Simulation summary

- monoclinic Br4 Cs1 Mn1 Tl1 in P2₁/m: DFT-HSE06 calculated electronic band gap 4.35 eV
- monoclinic Ba1 F7 W1 in P2₁/m: r2SCAN+U average net Bader charge per Ba atom 1.80 e, average net Bader charge per W atom 3.19 e, average net Bader charge per F atom -0.71 e
- cubic Au1 Cu1 In1 Y1 in F4̄3m: DFT-r2SCAN G-modulus 28.1 GPa, Young's modulus 76.9 GPa, Poisson coefficient 0.37, mass density 9.84 g/cm3, incompressibility K 98.9 GPa, universal elastic anisotropy index 0.49
- MgCdO2 in Pmmn: DFT-r2SCAN energy separation between the two highest valence bands 0.00 eV
- monoclinic Mn3 O14 P4 Zn1 in P2₁/c: r2SCAN+U mean Bader basin volume V_Bader of Zn 10.7 Å³, mean Bader basin volume V_Bader of Mn 10.0 Å³, mean Bader basin volume V_Bader of P 2.8 Å³, mean Bader basin volume V_Bader of O 14.0 Å³
- Y5Mg in P4/mmm: DFT-r2SCAN G-modulus 26.2 GPa, Young's modulus 64.6 GPa, Poisson coefficient 0.23, mass density 4.12 g/cm3, incompressibility K 40.6 GPa, universal elastic anisotropy index 1.5
- tetragonal Ac1 Ba1 Br1 O2 in I4mm: r2SCAN+rVV10 average net Bader charge per Ba atom 1.50 e, average net Bader charge per Ac atom 2.17 e, average net Bader charge per O atom -1.42 e, average net Bader charge per Br atom -0.83 e
- triclinic C₉H₉NO₄ in P1̄: r2SCAN+rVV10 electron effective mass 41.00 m_e